RPBE gives the Σ21 (541)[-111] symmetric tilt grain boundary in bcc W (remark: the same calculation in r2SCAN missed its lab check) a grain boundary formation energy of 2.290 J/m2.

RPBE gives the Σ85 (13 1 0)[001] symmetric tilt grain boundary in bcc Mo (remark: the same calculation in r2SCAN missed its lab check; may depend on the cell's size) a grain boundary formation energy of 1.172 J/m2.

r²SCAN predicts that the symmetric tilt grain boundary in hcp Ru with tilt axis [1-210] and grain boundary plane (40-43) (remark: this method missed its lab check) has a GBE of 1.778 J/m2 and an excess volume divided by interface area, δV of 0.19 Å.

r²SCAN predicts that the Σ73 (830)[001] symmetric tilt grain boundary in fcc Al (remark: this method missed its lab check) has a grain boundary formation energy of 0.686 J/m2 and a V_exc/A of 0.47 Å.

GGA-PBEsol predicts that the Σ25 (534)[11-2] symmetric tilt grain boundary in CsCl-type RuAl (remark: not checked against measurements) has a grain boundary formation energy of 1.372 J/m2.

GGA-PBEsol gives the asymmetric 26.5° grain boundary (7 -12 4)/(-13 -6 2) (Σ19) in fcc Cu (remark: not checked against measurements; may depend on the cell's size) a GBE of 1.04 J/m2.

r²SCAN gives the Σ55 (756)[11-2] symmetric tilt grain boundary in fcc Ir (remark: this method missed its lab check) a GBE of 1.562 J/m2 and an excess volume divided by interface area, δV of 0.27 Å.

RPBE gives the (10-15) twin boundary in WC-type MoP (remark: not checked against measurements; a lower structure may exist) a grain boundary formation energy of 1.534 J/m2.

r²SCAN gives the (33-61) twin boundary in WC-type WC (remark: not checked against measurements) a GBE of 4.331 J/m2 and an excess volume divided by interface area, δV of 0.39 Å.

GGA-PBEsol gives the Σ67 (776)[1-10] symmetric tilt grain boundary in bcc Ta (remark: the same calculation in r2SCAN missed its lab check; may depend on the cell's size) a grain boundary formation energy of 1.488 J/m2.

GGA-PBEsol predicts that the Σ9 (114)[1-10] symmetric tilt grain boundary in rock-salt MgO (remark: not checked against measurements) has a grain boundary formation energy of 2.267 J/m2.

RPBE gives the asymmetric 45.0° grain boundary (4 -4 1)/(-1 -14 10) (Σ99) in fcc Rh (remark: not checked against measurements) a GBE of 1.5 J/m2.

r²SCAN predicts that the Σ29 (423)[11-2] symmetric tilt grain boundary in CsCl-type IrAl (remark: not checked against measurements) has a grain boundary formation energy of 1.568 J/m2 and a V_exc/A of 0.46 Å.

r²SCAN gives the Σ3 (110) twist grain boundary in bcc Fe (remark: this method missed its lab check; r2SCAN probably overstates its magnetism) a grain boundary formation energy of 0.307 J/m2 and a V_exc/A of 0.07 Å.

r²SCAN predicts that the asymmetric 43.2° grain boundary (5 -8 4)/(-10 -2 1) (Σ35) in fluorite NiSi2 (remark: not checked against measurements) has a GBE of 1.11 J/m2.

r²SCAN predicts that the Σ31 (651)[-111] symmetric tilt grain boundary in bcc Nb (remark: this method missed its lab check; may depend on the cell's size) has a GBE of 0.813 J/m2 and an excess volume divided by interface area, δV of 0.08 Å.